Simulation summary

With DFT (r2SCAN), we obtain for the (20-1) surface of NaLiCa2Lu2Si2O8F4 (No. 4) a surface energy per unit area of 1.0 J/m^2. With DFT (r2SCAN), we obtain for the (01-14) surface of CaMg2Zr3N6 (No. 164) an E_vac − E_VBM of 3.9 eV. Calculations on Rb2C10Te3 (No. 10) with r²SCAN+rVV10 yield an average volume per atom of 20 A^3/atom. With hybrid DFT (HSE06), we obtain for Al8C3N4 (No. 160) a computed minimum direct band gap of 2.04 eV. Calculations on TiGe2 (No. 63) with DFT (r2SCAN) yield a shear modulus G of 80 GPa and an elastic modulus of 195 GPa. With DFT (r2SCAN), we obtain for Cs4Rb2MgV2PoO8 (No. 164) an average volume per atom of 26 A^3/atom. With r²SCAN+U+rVV10, we obtain for α-VO(SO4) an E_form of -1.9 eV/atom. Experiment gives VO(SO4) (phase not stated) a formation enthalpy of -312.5 kcal/mol, or -1.936 eV/atom (298 K). Calculations on ZrTa8S (No. 129) with DFT (r2SCAN) yield an average volume per atom of 18 A^3/atom. With r²SCAN+rVV10, we obtain for ZnInAsTe (No. 9) a shear modulus G of 26 GPa and an elastic modulus of 67 GPa. With DFT (r2SCAN), we obtain for BaSrGeO4 (No. 62) a theoretical density of 5.46 g cm⁻³ and a cohesive energy (E_coh) of 5.46 eV/atom. With rev-vdW-DF2, we obtain for the (0001) surface of Zr2N3H2 (No. 166) a surface energy per unit area of 0.2 J/m^2. Calculations on Ge2SiO6 (No. 136) with hybrid DFT (HSE06) yield a total magnetic moment per atom of 0.0 Bohr magnetons per atom. With r²SCAN+rVV10, we obtain for the (001) surface of NbS3-I (P-1) (against: TiO2) a semilocal IP of 5.02 eV and a semilocal electron affinity χ = E_vac − E_C of 4.55 eV. Calculations on Zn20Ge2Si18AsN39 (P1) with DFT (r2SCAN) yield an average volume per atom of 11 A^3/atom. Calculations on CsBa7Ir12O36(O2) (No. 1) with DFT (r2SCAN) yield a bulk modulus B of 102 GPa. With DFT (r2SCAN), we obtain for the (101) surface of Ru5ZnAl7 (No. 2) a surface energy per unit area of 2.0 J/m^2. Calculations on the (21-31) surface of Sn3GeTe4 (R3m) with r²SCAN+rVV10 yield a surface energy per unit area of 0.4 J/m^2. With r²SCAN+rVV10, we obtain for the (110) surface of NaLiSn2N2 (Pmn21) an E_vac − E_VBM of 3.6 eV. With DFT-PBEsol, we obtain for CaRh2O4 (No. 63) a bulk modulus B of 194 GPa. With DFT (r2SCAN), we obtain for the (101) surface of TiIrGa5 (No. 123) a surface energy per unit area of 1.0 J/m^2. With DFT (r2SCAN), we obtain for interstitial H in Ni2AlB2 (Cmmm) a binding energy E_b of one inserted H atom of -1.09 eV, a V(host + one H atom) − V(host) of 3.0 Å^3 and a H-induced change in net cell magnetic moment (one atom added) of 0.00 μB. Calculations on Ta2SiC3 (No. 160) with DFT (r2SCAN) yield an average volume per atom of 11 A^3/atom. Calculations on Ta2WC3 (No. 194) with DFT (r2SCAN) yield a theoretical density of 14.89 g cm⁻³, an E_compound − E_competing phases of 106 meV atom⁻¹, a cohesive energy (E_coh) of 8.20 eV/atom and an electronic density of states at the Fermi level N(E_F) of 0.24 per eV per atom. Calculations on Ir5B2P (No. 140) with DFT (r2SCAN) yield a shear modulus G of 133 GPa and an elastic modulus of 348 GPa.